DFT results

- Ag3PTe4 (Pmn2_1, No. 31), holes: HSE06 + SOC thermopower S with 1e+18 carriers/cm³ at 900 K 137 μV/K, thermopower S with 1e+19 carriers/cm³ at 900 K 327 μV/K, thermopower S with 1e+20 carriers/cm³ at 900 K 189 μV/K, thermopower S with 1e+21 carriers/cm³ at 900 K 97 μV/K
- K2Ti4O9 (potassium tetratitanate) (C2/m, No. 12): r2SCAN meta-GGA enthalpy of formation -3.12 eV/atom
- Ag2InBSe4 (I-4), at 300 K: r2SCAN meta-GGA phonon frequency below which 50% of the heat is carried 34 cm⁻¹, phonon frequency below which 90% of the heat is carried 114 cm⁻¹
- InGaAlSb3 (Imm2): r2SCAN+rVV10 rms vibrational amplitude of Al in the a direction at 298 K 0.108 Å, rms displacement of Al along the b axis at 298 K 0.111 Å, u_rms,∥c(Al, 298 K) 0.111 Å, rms vibrational amplitude of Sb in the a direction at 298 K 0.105 Å, rms displacement of Sb along the b axis at 298 K 0.104 Å, u_rms,∥c(Sb, 298 K) 0.106 Å
- InTe2Se (P2_1/m, No. 11), 300 K: r2SCAN+rVV10 median mean free path of heat carriers 6.3 nm, median phonon group velocity (heat-carrying modes) 1.5 km s⁻¹, median τph (heat carriers) 3.7 ps
- Ba4Sn2O (P2_1/m, No. 11), conduction electrons: r2SCAN + SOC (remark: The undoped crystal's own electrons and holes change the coefficient by 10 μV/K or more up to 10²⁰ per cm³ at 300 K, up to 10²⁰ at 600 K and up to 10²¹ at 900 K, and the second set's often at heavier doping and lower temperature too. Those values hang on the overlap, and on giving electrons and holes the same relaxation time. r2SCAN can close a real gap. HSE06 gives these bands no gap) thermopower S with 1e+18 carriers/cm³ at 300 K -18 μV/K, thermopower S with 1e+19 carriers/cm³ at 300 K -26 μV/K, thermopower S with 1e+20 carriers/cm³ at 300 K -83 μV/K, thermopower S with 1e+21 carriers/cm³ at 300 K -43 μV/K
- PdP2 (palladium diphosphide) (Pa-3, No. 205), 300 K: r2SCAN meta-GGA frequency at which the normalised accumulated lattice thermal conductivity for 100 nm crystallites reaches 50% 115 cm⁻¹, frequency at which the normalised accumulated lattice thermal conductivity for 100 nm crystallites reaches 90% 242 cm⁻¹
- CuHg2BSe4 (I-4, No. 82): r2SCAN + SOC (remark: The undoped crystal's own electrons and holes change the coefficient by 10 μV/K or more up to 10¹⁹ per cm³ at 300 K, up to 10²⁰ at 600 K and up to 10²⁰ at 900 K, and the second set's often at heavier doping and lower temperature too. Those values, of which some even have their sign reversed, hang on the gap, and on giving electrons and holes the same relaxation time. r2SCAN usually makes a gap too narrow) Seebeck coefficient Sa of the undoped material at 300 K -92 μV/K, Seebeck coefficient Sa of the undoped material at 600 K -87 μV/K, Seebeck coefficient Sa of the undoped material at 900 K -109 μV/K, intrinsic Seebeck coefficient along the c axis at 300 K -67 μV/K, intrinsic Seebeck coefficient along the c axis at 600 K -50 μV/K, intrinsic Seebeck coefficient along the c axis at 900 K -26 μV/K
- MnSb2S4 (C2/m, No. 12): r2SCAN+rVV10 (remark: without LO-TO splitting) highest phonon wavenumber at q = 0 (without LO–TO splitting) 322 cm⁻¹
- ordered ZnSe0.75S0.25 (P-43m, No. 215), conduction electrons: PBEsol on HSE06 bands drift mobility μd at T = 300 K 630 cm² V⁻¹ s⁻¹, μw (300 K) 37 cm² V⁻¹ s⁻¹, diffusion coefficient D at 300 K 16 cm²/s, transport lifetime τtr at 300 K 58 fs, percentage of resistivity due to acoustic-phonon scattering, rounded to the nearest 5 percent 0.00, m*_cond(300 K) 0.16 m_0
- LiLa2OsO6 (P2_1/c, No. 14): r2SCAN meta-GGA (remark: without LO-TO splitting) highest phonon wavenumber at q = 0 (without LO–TO splitting) 709 cm⁻¹
- Ga2S3 (gallium(III) sulfide) (Imm2, No. 44), 600 K: r2SCAN meta-GGA median group velocity of heat-carrying phonons along the direction of lowest thermal conductivity 1.9 km s⁻¹, median lifetime of heat-carrying phonons along the direction of lowest thermal conductivity 20 ps